{"formula": "Hf₃VC₂Si₂", "sg": "P3m1, trigonal", "xc": "r2SCAN+rVV10", "calculated band gap [eV]": 0.00}
{"formula": "In₃Ga₃AlP₇", "sg": "R3m, rhombohedral", "xc": "DFT-PBEsol", "formation energy [eV/atom]": -0.32}
{"formula": "NaLi₄NBr₂", "sg": "R3̄m, rhombohedral", "xc": "DFT (r2SCAN)", "remark": "without LO-TO splitting", "highest zone-center phonon frequency [cm-1]": 680}
{"formula": "HfIr₂In", "sg": "Fm3̄m, cubic", "xc": "DFT-PBEsol", "formation energy [eV/atom]": -0.58}
{"formula": "Al₃As₂Sb", "sg": "I4̄m2, tetragonal", "case": "ε_biax = -1.5% in the (001) plane", "xc": "PBEsol on HSE06 bands + SOC", "electron mobility at 300 K (mean over directions) [cm²/(V s)]": 506.7, "electron mobility at 300 K (in the strained plane, on average) [cm²/(V s)]": 436.9, "electron mobility at 300 K (normal to the strained plane) [cm²/(V s)]": 646.4, "hole mobility at 300 K (mean over directions) [cm²/(V s)]": 717.0, "hole mobility at 300 K (in the strained plane, on average) [cm²/(V s)]": 863.4, "hole mobility at 300 K (normal to the strained plane) [cm²/(V s)]": 424.2}
{"formula": "Mo4N3", "sg": "R-3m", "xc": "PET-MAD-S 1.6 (machine-learned potential)", "remark": "without LO-TO splitting", "highest zone-center phonon frequency [cm-1]": 592}
{"formula": "W₃TaN₄", "sg": "Pm, monoclinic", "xc": "DFT (r2SCAN)", "density [g/cm³]": 13.61, "mean distance to the nearest neighbour [Å]": 1.977, "lattice constant a [Å]": 5.132, "lattice constant b [Å]": 2.996, "lattice constant c [Å]": 6.256, "β of the conventional cell [°]": 90.49}
{"formula": "HfSn₂", "sg": "Cmcm, orthorhombic", "case": "ε_biax = -2.25% in the (001) plane", "xc": "HISS", "remark": "without LO-TO splitting", "highest zone-center phonon frequency [cm-1]": 190}